Computed values

a single Pt adatom on bare AlN(10-10) by transition-state theory on HSE06//r2SCAN+rVV10 with r2SCAN+rVV10's prefactor (remark: the same calculation in r2SCAN+rVV10 missed its lab check on barriers) => surface-diffusion hop rate per path, second-lowest-barrier direction, 25 °C 9e-18 s⁻¹, surface-diffusion hop rate per path, second-lowest-barrier direction, 100 °C 7.7e-12 s⁻¹, surface-diffusion hop rate per path, second-lowest-barrier direction, 250 °C 4.5e-05 s⁻¹, surface-diffusion hop rate per path, second-lowest-barrier direction, 400 °C 0.25 s⁻¹
a single C adatom on bare GaN(10-10) by transition-state theory on PBEsol with r2SCAN+rVV10's prefactor (remark: the same calculation in r2SCAN+rVV10 missed its lab check on barriers; the adatom is metastable, as it's lower once it enters or rearranges the surface) => surface-diffusion hop rate per path, second-lowest-barrier direction, 25 °C 6.1e-33 s⁻¹, surface-diffusion hop rate per path, second-lowest-barrier direction, 100 °C 6.6e-24 s⁻¹, surface-diffusion hop rate per path, second-lowest-barrier direction, 250 °C 1.4e-13 s⁻¹, surface-diffusion hop rate per path, second-lowest-barrier direction, 400 °C 7.5e-08 s⁻¹